Computed values

When Bi2FeAlO6 (C2/m, no. 12) is calculated with WC, the density of electronic states g(E) within roughly 0.2 eV on either side of the Fermi level is 0.289 states/eV per atom and the spin polarisation near the Fermi level is -59.37 %. We ran PET-OMat-S (machine-learned potential) on Fe2CoPd (Pmmm, no. 47) and found that its ΔHf is 0.00 eV/atom. When SnGeO4 (P321) is calculated with DFT (PBEsol), the cell volume per atom is 20.4 Å³ per atom. We ran MACE-MPA-0 (machine-learned potential) on Hf2Nb3C5 (R-3m) and found that its ΔHf is -0.76 eV/atom. We ran PBE+U on Pb3ZrTi2O9 (P4mm, no. 99) and found that its orientationally averaged effective hole mass (harmonic average) is 0.599 m₀. We ran PBE+U on Li2Mn3VO8 (R-3m, no. 166) and found that its density of electronic states g(E) within roughly 0.4 eV on either side of the Fermi level is 0.189 states/eV per atom, its spin polarisation near the Fermi level is 100 % and its maximum local spin moment is 3.435 Bohr magnetons. When Sc6InN7 (C2/m, no. 12) is calculated with DFT (PBEsol), the ΔHf is -1.73 eV/atom. When Ta2Nb4C3 (P-3m1, no. 164) (+1.5% [1-100] uniaxial strain) is calculated with DFT (PBE), the average strain perpendicular to the loading direction is -0.401 %. When TiCrC2 (P4/mmm, no. 123) (using the TiNbC2 cell parameters) is calculated with WC, the density of electronic states g(E) within roughly 0.2 eV on either side of the Fermi level is 0.662 states/eV per atom, the Fermi velocity averaged over the Fermi surface is 2.449 10⁵ m/s, the spin polarisation near the Fermi level is 61.91 % and the maximum local spin moment is 1.667 Bohr magnetons. When chalcopyrite CuInSe2 ((001) in-plane biaxial strain of -1.5%) is calculated with DFT (r2SCAN) (remark: doubtful: the gap is so narrow that the bands may be crossed or inverted), the calculated minimum direct band gap is 0.024 eV. In the lab, unstrained CuInSe2 (chalcopyrite, I-42d) shows a band gap of 1.0 eV (298 K). When Ba2ZrPbO6 (P4/mmm, no. 123) is calculated with DFT (r2SCAN), the C33 is 291.2 GPa, the C44 is 76.17 GPa, the Poisson's ratio νH in the Hill approximation is 0.253, the aggregate compressional wave velocity VP is 6.056 km s⁻¹, the isotropic aggregate VS is 3.481 km s⁻¹ and the θD from the mean sound velocity is 462.8 K. When ordered GeS0.5Se1.5 (C2, no. 5) (-0.8% [001] uniaxial strain) is calculated with DFT (PBE), the lowest zone-center optical phonon frequency (negative if imaginary) is 47.43 1/cm, the ε∞ (isotropic average) is 6.826 and the long-wavelength index of refraction (isotropic average) is 2.613.